compound; space group; system; method; remark; result
tetragonal AlTa8; I4/mmm, tetragonal; +1% biaxial strain in the (001) plane; WC; -; electronic density of states near the Fermi level (within about 0.2 eV) 1.079 states/eV per atom
hexagonal InTi4SiC2; P-6m2, hexagonal; -; vdW-DF-C09; -; electronic density of states near the Fermi level (within about 0.2 eV) 0.402 states/eV per atom
ZrScAg8; P4/m; -; r²SCAN; -; electronic density of states near the Fermi level (within about 0.2 eV) 0.231 states/eV per atom
dhcp Pd; P63/mmc; -; BEEF-vdW; doubtful; electronic density of states near the Fermi level (within about 0.2 eV) 2.372 states/eV per atom
trigonal PbSnGe2Te6; P312, trigonal; -; rVV10; -; electronic density of states near the Fermi level (within about 0.2 eV) 0.474 states/eV per atom
NiSi; P4/nmm; on the lattice of PdSi; SCAN; -; "electronic density of states near the Fermi level (within about 0.2 eV) 0.369 states/eV per atom; mean Fermi velocity ⟨vF⟩ 5.263 10⁵ m/s"
tetragonal AgCu2W; P4/mmm, tetragonal; on the lattice of WPd2Ag; DFT-LDA; -; "electronic density of states near the Fermi level (within about 0.2 eV) 0.609 states/eV per atom; mean Fermi velocity ⟨vF⟩ 4.335 10⁵ m/s"
trigonal Mo2TiCN2; P3m1, trigonal; -; GGA-PBEsol; -; "electronic density of states near the Fermi level (within about 0.2 eV) 0.391 states/eV per atom; DOS spin polarization near EF -5.42 %; largest single-site spin moment (m_max) 0.118 Bohr magnetons"
MoW3; Immm; +2% biaxial strain in the (010) plane, other dimensions held; HSE; -; "electronic density of states near the Fermi level (within about 0.2 eV) 0.344 states/eV per atom; mean Fermi velocity ⟨vF⟩ 8.266 10⁵ m/s; E_strained − E_unstrained 27.84 meV per atom; avg. in-plane stress (+ = tension) 13.60 GPa"
Zr2FeGe; P21/m; -; HSE; doubtful: it relaxed to a cell whose proportions differ from the given one's by over 8%; electronic density of states near the Fermi level (within about 0.2 eV) 0.240 states/eV per atom
tetragonal Au2Y3Ge; P4/mmm, tetragonal; -; HSE03; -; electronic density of states near the Fermi level (within about 0.2 eV) 0.509 states/eV per atom
trigonal SnSiGe2; P3m1, trigonal; at 6 GPa; DFT-LDA; -; electronic density of states near the Fermi level (within about 0.2 eV) 0.113 states/eV per atom
rhombohedral Al3NiPt2; R3m, rhombohedral; +1% biaxial strain in the (11-20) plane; BLYP; -; electronic density of states near the Fermi level (within about 0.2 eV) 0.455 states/eV per atom
L12 Co3Ti; -; -1.5% biaxial strain in the (001) plane; rSCAN; doubtful; "electronic density of states near the Fermi level (within about 0.2 eV) 0.819 states/eV per atom; mean Fermi velocity ⟨vF⟩ 2.799 10⁵ m/s; DOS spin polarization near EF -91.31 %; largest single-site spin moment (m_max) 1.328 Bohr magnetons"
tetragonal MnCs2I5Br; I4mm, tetragonal; -; HSE03; -; "electronic density of states near the Fermi level (within about 0.2 eV) 0.182 states/eV per atom; DOS spin polarization near EF 53.80 %; largest single-site spin moment (m_max) 3.953 Bohr magnetons"
La3CoAl3Si2; P-62m; -; MS1; -; electronic density of states near the Fermi level (within about 0.2 eV) 0.347 states/eV per atom